formula  symmetry  theory  bulk modulus [GPa]  lab value
TbB6  Pm-3m  r²SCAN  182  bulk modulus 205 GPa (single crystal, 200 K, ultrasonic)
ErNiB$_{4}$  Pbam, No. 55  r²SCAN  210  -
BaMnO(BO$_{3}$)  Pnma, No. 62  r²SCAN+U  93  -
CaHf(PO$_{4}$)$_{2}$  C2/m, No. 12  r²SCAN  73  -